According to r2SCAN+rVV10, the lanthanum bismuth selenide LaBiSe (P4/nmm) has an energy of formation of -1.67 eV per atom.
According to r2SCAN with HSE06 band edges, a fluorine-on-oxygen substitution in GeNb<sub>2</sub>O<sub>6</sub> (Cc) (Wyckoff position 4a at (0.06, 0.08, 0.29), chemical potentials most favourable to the defect) (remark: further charges may be stable) has a formation energy with Fermi level in mid gap of 0.04 eV.